Calculated properties

When Ru7IrO16 (space group Immm) is calculated with r2SCAN+DMFT at 600 K, the relative change in ρ at one-tenth of the assumed scattering rate is 71 %.

When Sc3ZrN3 (space group Cm) is calculated with r2SCAN, the formation energy per atom is -1.83 eV/atom.

We ran r2SCAN on Nd2Sn2O7 (space group Fd-3m) and found that its G is 95 GPa and its tensile modulus is 242 GPa.

We ran r2SCAN on La3TiN4F (space group I4/mcm, No. 140) and found that its formation energy per atom is -2.06 eV/atom.

We ran r2SCAN on ZrTi3N4 (space group Cmmm, No. 65) and found that its atomic volume is 10.2 Å³/atom.

We ran r2SCAN on CaPt3O6 (space group Immm, No. 71) and found that its phonon mean free path at which the normalized cumulative κL reaches 0.5 (BTE with r2SCAN, T = 300 K) is 41.8 nm, its four-phonon scattering fraction for heat-carrying modes at 300 K from the Boltzmann transport equation with r2SCAN is 4.2 % and its r2SCAN lattice thermal conductivity to linear CTE ratio κL/α at 300 K is 2.83 MW/m.

When TiGeCl6 (space group R3, No. 146) is calculated with r2SCAN+rVV10, the pressure coefficient of the mean refractive index is 161.42 10⁻³ per GPa, the stress-optical constant C_max is 169.87 per TPa, the maximum M2 (longitudinal acoustic mode) is 997.63 10⁻¹⁵ s³/kg and the maximum n⁷p²/(ρv) for Brillouin scattering is 10746 10⁻⁹ m² s/kg.

We ran r2SCAN on LiAlSiS4 (space group I222, No. 23) and found that its net spin moment is 0.00 μB per atom.